Simulation summary

| Compound | Space group | Case | Method | Surface energy σ [J/m2] |
|---|---|---|---|---|
| Al2SeO6(110) surface | P42/mnm | - | r2SCAN meta-GGA | 1.29 |
| La2ZrO5(210) surface | Pnma | - | r2SCAN+rVV10 | 0.96 |
| Sc2Zn16Ge(01-11) surface | R3m | - | r2SCAN meta-GGA | 1.08 |
| Ca2Al7(10-17) surface | R-3m | - | r2SCAN meta-GGA | 0.88 |
| V3Ru4Si(01-15) surface | R-3m | - | r2SCAN meta-GGA | 2.60 |
| Mo3Ni | Pm-3n | (221) surface, no spin | r2SCAN meta-GGA | 2.98 |
| Ca2ZnIrO6(10-1) surface | P21/c | - | r2SCAN meta-GGA | 1.16 |
| V4O7(001) surface | P-1 | - | r2SCAN meta-GGA | 1.12 |
| CaMn2F6(110) surface | P42/mnm | - | r2SCAN meta-GGA | 0.55 |
| La2Au17 | R-3m | (10-11) surface | r2SCAN meta-GGA | 0.83 |
| Fe3AlSi2(111) surface | P4/mmm | spin-paired calculation | DFT (PBEsol) | 2.80 |
| ThFe5Al7(101) surface | Imm2 | - | r2SCAN meta-GGA | 1.82 |
| Y2CdGe2 | P4/mbm | (100) surface | r2SCAN meta-GGA | 1.14 |
| A15 Nb3Pt(211) surface | - | - | r2SCAN meta-GGA | 2.54 |
| BaSrGdBiO6(001) surface | P21 | - | r2SCAN+rVV10 | 1.17 |
| TlBrF(20-1) surface | Pm | - | r2SCAN+rVV10 | 0.19 |